DFT results

With HSEsol, we obtain for neutral Al(Ti) in Ti2Al5 (P-1, #2) (28 atoms/cell) a DOS within ~0.4 eV of E_F of 0.410 states/eV per atom.
With PBEsol, we obtain for V3Mn4Ga (Pmmm, #47) a DOS within ~0.4 eV of E_F of 0.657 states/eV per atom, a spin polarization near E_F of -41.66 % and a maximum atom-resolved spin moment of 0.902 Bohr magnetons.
With HSE03, we obtain for neutral H(i) in MgPt6Pd (Fm-3m, #225) (32 atoms/cell) a DOS within ~0.4 eV of E_F of 0.751 states/eV per atom.
With LDA, we obtain for neutral Mg(Sn) in Mg5Sn2 (C2/c, #15) (28 atoms/cell) a DOS within ~0.4 eV of E_F of 0.337 states/eV per atom.
With HSE06, we obtain for Ge(Ga) in Sc2Pt2Ga (Immm, #71) (1-in-6 replacement) a DOS within ~0.4 eV of E_F of 0.442 states/eV per atom.
With WC, we obtain for Ag(In) in Pd3In (Pm-3m, #221) (1-in-8 replacement) a DOS within ~0.4 eV of E_F of 0.806 states/eV per atom.
Calculations on neutral V(Zn) in Ag9Zn2Ga (P4/mmm, #123) (24 atoms/cell) with r2SCAN yield a DOS within ~0.4 eV of E_F of 0.285 states/eV per atom.
Calculations on Co3Ni (P63/mmc, #194) with MS0 yield a DOS within ~0.4 eV of E_F of 0.693 states/eV per atom, a spin polarization near E_F of -53.54 % and a maximum atom-resolved spin moment of 1.836 Bohr magnetons.
Calculations on a neutral Rh vacancy in NbRhSi (Pnma) (24-atom cell) with r2SCAN+SOC yield a DOS within ~0.4 eV of E_F of 0.450 states/eV per atom.
With r2SCAN+SOC, we obtain for Re(Nb) in δ′-niobium(III) nitride (1-in-18 replacement) a DOS within ~0.4 eV of E_F of 0.159 states/eV per atom.
Calculations on La2GaAl5 (Amm2) with LDA yield a DOS within ~0.4 eV of E_F of 0.321 states/eV per atom.
With HISS, we obtain for W (wolfram) (Pm-3n, #223) a DOS within ~0.4 eV of E_F of 0.240 states/eV per atom.
With r2SCAN, we obtain for neutral V(Ge) in La2InGe (Amm2, #38) (28 atoms/cell) a DOS within ~0.4 eV of E_F of 0.926 states/eV per atom.
Calculations on CaYAgIn (F-43m, #216) with optB86b-vdW yield a DOS within ~0.4 eV of E_F of 0.564 states/eV per atom.
Calculations on HfTa2Co4Ge2Si2 (Immm, #71) with r2SCAN yield a DOS within ~0.4 eV of E_F of 0.487 states/eV per atom and a mixing energy relative to Ta3Co4Ge2Si2 and Hf3Co4Ge2Si2 in the Immm structure of -23.37 meV/atom.
With HISS+SOC, we obtain for RhIn2S4 (Imma) a DOS within ~0.4 eV of E_F of 0.226 states/eV per atom.